Simulation summary

transition-state theory on rev-vdW-DF2//r²SCAN+rVV10 gives the etch step (*Ge)2Ge(OH)2 + H2O(g) + H2O(g) → (*Ge)Ge(OH)3 + *GeH + H2O(g) (H2O breaking the Ge-Ge back bond, with a second H2O as the proton's relay; once the site has reacted with 1 H2O) on Si0.5Ge0.5(100)-(2×1) with its dimer atoms each bearing one H (1.22 nm² surface cell) (remark: r2SCAN+rVV10 missed its lab check on barriers; a lower path may exist; one random arrangement of the alloy) a log10 of the rate coefficient in s⁻¹ for crossing the activation barrier from the adsorbed state, 25 °C of -21.3, a log10 of the rate coefficient in s⁻¹ for crossing the activation barrier from the adsorbed state, 250 °C of -7.0 and a log10 of the rate coefficient in s⁻¹ for crossing the activation barrier from the adsorbed state, 600 °C of 0.6.
transition-state theory on r²SCAN+rVV10 gives the reaction Si2Cl6(g) → Si2Cl5* + Cl* (dissociative adsorption; the two halves go to the two atoms of one dimer) at whichever two nearby dimer atoms give the lowest path (bare Si and bare Si) on unpassivated, adsorbate-free Si(001) surface, 2×1 (2.36 nm² surface cell) (remark: this method missed its lab check on barriers; a lower path may exist) a lg(k/s⁻¹), adsorbed state → TS, at 800 °C of 10.6 and a lg(k/s⁻¹), adsorbed state → TS, at 1000 °C of 10.8.
transition-state theory on ωB97M-V//r²SCAN+rVV10 gives the reaction O-H* + Hf(NEt2)4 → O-Hf(NEt2)3* + HNEt2 (first ligand exchange) on (0001)-oriented α-Al2O3 with a hydroxylated surface, 15.3 bridge-bonded OH per nm² (1.37 nm² surface cell) (remark: r2SCAN+rVV10 missed its lab check on barriers; a higher saddle may lie on the way) a lg(k/s⁻¹), adsorbed state → TS, at 100 °C of 4.2, a lg(k/s⁻¹), adsorbed state → TS, at 200 °C of 6.0, a lg(k/s⁻¹), adsorbed state → TS, at 300 °C of 7.2 and a lg(k/s⁻¹), adsorbed state → TS, at 400 °C of 8.0.
transition-state theory on r²SCAN+rVV10 predicts that the reaction O-MoCl4* + H2S → O-MoCl3(SH)* + HCl (co-reactant's ligand exchange; following O-H* + MoCl5 → O-MoCl4* + HCl; the grafted Mo is bonded to one O of the surface) on SiO2(101) surface (α-cristobalite) bearing 4.9 OH/nm² as single silanols (1.63 nm² surface cell) (remark: this method missed its lab check on barriers; the products lie above the transition state) has a lg(k/s⁻¹), adsorbed state → TS, at 300 °C of 6.6 and a lg(k/s⁻¹), adsorbed state → TS, at 400 °C of 7.5.
transition-state theory on ωB97M-V//r²SCAN+rVV10 gives the reaction NH2* + H* → NH3(g) (recombinative desorption) at an adatom and the nearest rest atom (N-H and Ga-NH2) on 2×2-reconstructed GaN(0001) with N adatoms and H termination outside the reaction site (1.05 nm² surface cell) (remark: r2SCAN+rVV10 missed its lab check on barriers; the products lie above the transition state) a log10(k/s⁻¹) at 700 °C of 2.0, a log10(k/s⁻¹) at 900 °C of 3.8 and a log10(k/s⁻¹) at 1100 °C of 5.0.
transition-state theory on r²SCAN+rVV10 predicts that the reaction N2H4 → NHNH2* + H* (dissociative adsorption) on bare Ir(111) (1.02 nm² cell) (remark: this method missed its lab check on barriers) has a lg(k/s⁻¹), adsorbed state → TS, at 100 °C of 4.9, a lg(k/s⁻¹), adsorbed state → TS, at 200 °C of 6.5, a lg(k/s⁻¹), adsorbed state → TS, at 300 °C of 7.6 and a lg(k/s⁻¹), adsorbed state → TS, at 400 °C of 8.4.
transition-state theory on ωB97M-V//r²SCAN+rVV10 gives the reaction O-Hf(NEtMe)3* → O-HfH(NEtMe)2* + MeN=CHMe (β-hydride elimination; following O-H* + Hf(NEtMe)4 → O-Hf(NEtMe)3* + HNEtMe; the grafted Hf is bonded to two O of the surface) on hydroxylated monoclinic HfO2(-111), with 2.3 terminal OH and 2.3 bridging OH per nm² (1.31 nm² cell) (remark: not checked against measurements; the products lie above the transition state) a log10(k/s⁻¹) at 100 °C of -12.7, a log10(k/s⁻¹) at 200 °C of -7.2, a log10(k/s⁻¹) at 300 °C of -3.6 and a log10(k/s⁻¹) at 400 °C of -1.1.
transition-state theory on r²SCAN+rVV10 gives the reaction N-InMe2* + NH3 + NH3 → N-InMe(NH2)* + CH4 + NH3 (co-reactant's ligand exchange; following N-H* + InMe3 → N-InMe2* + CH4; the grafted In is bonded to one N and two NH2 of the surface) on β-Si3N4(0001) with 6.0 surface NH2 and 6.0 surface NH species per square nanometre (1.50 nm² surface cell) (remark: this method missed its lab check on barriers) a lg(k/s⁻¹), adsorbed state → TS, at 100 °C of -3.1, a lg(k/s⁻¹), adsorbed state → TS, at 200 °C of 0.3, a lg(k/s⁻¹), adsorbed state → TS, at 300 °C of 2.5 and a lg(k/s⁻¹), adsorbed state → TS, at 400 °C of 4.1.